Computed values

DFT (PBEsol) run on γ-MoC (space group P-6m2), at 5 GPa finished: density of states within about 0.2 eV of the Fermi level = 0.205 states/eV per atom, mean Fermi velocity = 5.818 10⁵ m/s, shear modulus (Hill average) = 265.4 GPa, Young's modulus (Hill average) = 650.1 GPa, elastic constant C11 = 681.8 GPa, elastic constant C12 = 243.6 GPa
optB86b-vdW run on Ni3CuIn2 (space group P-6m2) finished: volume = 15.8 Å³/atom